* KLaO6Zr2 (space group Amm2): DFT-PBEsol (remark: doubtful) electron band mass 0.68 m_0